Calculated properties

At the HSE06 hybrid DFT level, NiIn8Se6 (Pnnm, #58) shows a calculated band gap of 0.00 eV.
At the r²SCAN+rVV10 level, TlInS2-III shows a calculated band gap of 0.55 eV. As measured, TlInS2 (C2/c) has a band gap of 2.2 eV (indirect).